{"compound": "carbon", "space_group": "Fmmm", "method": "HSE06", "theoretical E_gap [eV]": 0.00, "lab value": "C (diamond, Fd-3m): band gap 5.48 eV (CVD)"}
{"compound": "ordered Cs1.5Rb0.5TeO3", "space_group": "P-3m1", "method": "r2SCAN+rVV10", "theoretical E_gap [eV]": 3.78}
{"compound": "BiSb2", "space_group": "Cm", "method": "HSE06", "theoretical E_gap [eV]": 0.00}
{"compound": "CaPdAu", "space_group": "Imma", "method": "r²SCAN", "theoretical E_gap [eV]": 0.00}
{"compound": "Cs3TmSc2Te6", "space_group": "C2/m", "method": "r2SCAN+rVV10", "remark": "4f levels left out", "theoretical E_gap [eV]": 1.20}
{"compound": "Ni3Pt", "space_group": "Pmm2", "method": "HSE06", "theoretical E_gap [eV]": 0.00}
{"compound": "CrTiV2O10", "space_group": "P-4m2", "method": "HSE06", "theoretical E_gap [eV]": 2.57}
{"compound": "Mn2FeGe5", "space_group": "P-4n2", "method": "HSE06", "theoretical E_gap [eV]": 0.00}
{"compound": "alpha-zirconium nitride iodide", "space_group": "Pmmn", "method": "HSE06", "theoretical E_gap [eV]": 2.19}
{"compound": "ordered AuBr0.75Cl0.25", "space_group": "Cmm2", "method": "HSE06", "theoretical E_gap [eV]": 2.54}
{"compound": "NiGaAlO4", "space_group": "Imma", "method": "HSE06", "theoretical E_gap [eV]": 3.80}
{"compound": "C16H18CuN4O12", "space_group": "P-1", "method": "HSE06", "theoretical E_gap [eV]": 3.32}
{"compound": "C6H8CdN10O4", "space_group": "C2/c", "method": "HSE06", "theoretical E_gap [eV]": 5.72}
{"compound": "RbNb3O8", "space_group": "Pmmn", "method": "HSE06", "theoretical E_gap [eV]": 4.09}
{"compound": "Fr2FeSe2", "space_group": "Ibam", "method": "HSE06", "theoretical E_gap [eV]": 2.33}
{"compound": "C12H13N3O5", "space_group": "P-1", "method": "HSE06", "theoretical E_gap [eV]": 4.10}
{"compound": "RaTiO3", "space_group": "Pm-3m", "method": "HSE06", "theoretical E_gap [eV]": 3.03}
{"compound": "PrC6N9", "space_group": "Cmcm", "method": "r²SCAN", "remark": "4f levels left out", "theoretical E_gap [eV]": 4.01}
{"compound": "TlPdTc2O8", "space_group": "P-1", "method": "HSE06", "theoretical E_gap [eV]": 1.36}
{"compound": "Cu4O(AsO4)2", "space_group": "Pnma", "method": "HSE06", "theoretical E_gap [eV]": 3.45}
{"compound": "Ra2YbMoO6", "space_group": "R-3m", "method": "HSE06", "theoretical E_gap [eV]": 0.40}
{"compound": "IrPSe", "space_group": "Pmn2_1", "method": "HSE06", "theoretical E_gap [eV]": 1.56}
{"compound": "KErSnCl6", "space_group": "P312", "method": "HSE06", "remark": "4f levels left out", "theoretical E_gap [eV]": 4.73}
{"compound": "SrLaMnO4", "space_group": "Cmcm", "method": "r2SCAN+U", "theoretical E_gap [eV]": 0.00}
{"compound": "C14H17NO2", "space_group": "P21", "method": "r2SCAN+rVV10", "theoretical E_gap [eV]": 4.59}
{"compound": "K4Np3HfS8", "space_group": "R-3m", "method": "HSE06", "theoretical E_gap [eV]": 0.00}
{"compound": "C5H6OS2", "space_group": "Pna21", "method": "r2SCAN+rVV10", "theoretical E_gap [eV]": 3.21}
{"compound": "Ni3Pt7", "space_group": "C2/m", "method": "r²SCAN", "theoretical E_gap [eV]": 0.00}
{"compound": "Ag2Ni2F7", "space_group": "Fd-3m", "method": "HSE06", "theoretical E_gap [eV]": 0.00}
{"compound": "SnBF4", "space_group": "P21/c", "method": "HSE06", "theoretical E_gap [eV]": 0.00}
{"compound": "BaGa4Te7", "space_group": "Pmn2_1", "method": "HSE06", "theoretical E_gap [eV]": 1.62}
{"compound": "CePa3O8", "space_group": "R-3m", "method": "HSE06", "theoretical E_gap [eV]": 0.00}